First-principles data

Q: What does MACE-MPA-0 (machine-learned potential) give for VRhCoIr [Pmmm]?
A: The arithmetic mean of the Voigt and Reuss shear moduli is 158.7 GPa, the Hill Young's modulus E_H is 398.6 GPa, the Poisson's ratio (Hill) is 0.256, the longitudinal wave velocity of the polycrystalline aggregate is 6.136 km s⁻¹, the S-wave velocity of the polycrystalline material is 3.513 km s⁻¹ and the Debye temperature Θ_D from the average sound velocity is 493.2 K.

Task: estimate the MACE-MPA-0+D3(BJ) (machine-learned potential) result for MgSnO2 [I4mm].
Answer: arithmetic mean of the Voigt and Reuss shear moduli 26.54 GPa, Hill Young's modulus E_H 71.60 GPa, C11 119.3 GPa, C12 98.14 GPa, C13 44.38 GPa and C33 112.8 GPa

Task: estimate the MACE-MPA-0 (machine-learned potential) result for PbIn2O4 [Fd-3m] (on the lattice of CaIn2O4).
Answer: arithmetic mean of the Voigt and Reuss shear moduli 16.12 GPa, Hill Young's modulus E_H 46.40 GPa, C11 146.2 GPa, C12 116.8 GPa, C44 17.15 GPa and Poisson's ratio (Hill) 0.439

Q: What does PBEsol give for Cs2PtBi2 [Cmcm] (same cell size and shape as Cs2PtSb2)?
A: The arithmetic mean of the Voigt and Reuss shear moduli is 7.92 GPa, the Hill Young's modulus E_H is 20.77 GPa, the Poisson's ratio (Hill) is 0.312, the longitudinal wave velocity of the polycrystalline aggregate is 1.943 km s⁻¹ and the S-wave velocity of the polycrystalline material is 1.015 km s⁻¹.

Q: What does SevenNet-l3i5 (machine-learned potential) give for ordered Ti2CTe0.5Se0.5 [P-6m2]?
A: The arithmetic mean of the Voigt and Reuss shear moduli is 50.66 GPa, the Hill Young's modulus E_H is 135.5 GPa, the C11 is 207.2 GPa, the C12 is 95.41 GPa, the C13 is 105.8 GPa and the C33 is 221.2 GPa.

Task: estimate the MACE-MPA-0 (machine-learned potential) result for MgRu2P [Cmcm].
Answer: arithmetic mean of the Voigt and Reuss shear moduli 69.96 GPa, Hill Young's modulus E_H 179.7 GPa, Poisson's ratio (Hill) 0.284, longitudinal wave velocity of the polycrystalline aggregate 5.584 km s⁻¹, S-wave velocity of the polycrystalline material 3.066 km s⁻¹ and Debye temperature Θ_D from the average sound velocity 418.6 K

Task: estimate the PET-OMat-S (machine-learned potential) result for Ni2Se3 [R-3].
Answer: arithmetic mean of the Voigt and Reuss shear moduli 33.47 GPa, Hill Young's modulus E_H 86.57 GPa, C11 145.1 GPa, C12 63.00 GPa, C13 44.15 GPa and C33 76.56 GPa

Q: What does rVV10 give for AsPTe3 [C2/m]?
A: The arithmetic mean of the Voigt and Reuss shear moduli is 22.72 GPa, the Hill Young's modulus E_H is 57.00 GPa and the Poisson's ratio (Hill) is 0.254.

Task: estimate the PET-MAD-S 1.6 (machine-learned potential) result for MgBeCd4S6 [Cm].
Answer: arithmetic mean of the Voigt and Reuss shear moduli 21.42 GPa, Hill Young's modulus E_H 57.92 GPa, Poisson's ratio (Hill) 0.352, longitudinal wave velocity of the polycrystalline aggregate 4.761 km s⁻¹, S-wave velocity of the polycrystalline material 2.276 km s⁻¹ and Debye temperature Θ_D from the average sound velocity 269.6 K

Task: estimate the MACE-MPA-0 (machine-learned potential) result for MnFe4Pt3Ni4 [Pmmm].
Answer: arithmetic mean of the Voigt and Reuss shear moduli 88.49 GPa, Hill Young's modulus E_H 229.1 GPa, Poisson's ratio (Hill) 0.295, longitudinal wave velocity of the polycrystalline aggregate 5.075 km s⁻¹, S-wave velocity of the polycrystalline material 2.738 km s⁻¹ and Debye temperature Θ_D from the average sound velocity 388.2 K

Q: What does MACE-MPA-0 (machine-learned potential) give for TiPtGa [P63/mmc]?
A: The arithmetic mean of the Voigt and Reuss shear moduli is 52.25 GPa, the Hill Young's modulus E_H is 141.2 GPa, the C11 is 303.6 GPa, the C12 is 162.3 GPa, the C13 is 101.0 GPa and the C33 is 175.4 GPa.

Q: What does EAM (force field) give for Co3Ag4Cu5 [P3m1]?
A: The arithmetic mean of the Voigt and Reuss shear moduli is 35.21 GPa, the Hill Young's modulus E_H is 96.59 GPa, the C11 is 169.6 GPa, the C12 is 110.0 GPa, the C13 is 88.91 GPa and the C33 is 214.6 GPa.